Computed values

According to RPBE+D3, InAl2PAs2 (Imm2) (+2.4% biaxial strain in the (010) plane, other dimensions held) has a calculated E_g of 1.1 eV.

According to PBEsol, HfZrNb2O8 (Pm, monoclinic) (+1.5% [001] uniaxial strain) (remark: doubtful) has a density of states within about 0.4 eV of the Fermi energy of 0.416 states/eV per atom.

At the r²SCAN level, a 2D sheet of TaTe2 (at the lattice parameters of PtTe2) shows a vacuum work function of 4.7 eV.

According to PBEsol, CoZrN2Cl (F222, orthorhombic) ((001) plane strained biaxially by +2.4%) has a density of states within about 0.4 eV of the Fermi energy of 0.570 states/eV per atom, a maximum site-projected spin moment of 1.729 Bohr magnetons and an average in-plane normal stress (+ tensile, − compressive) of 2.780 GPa.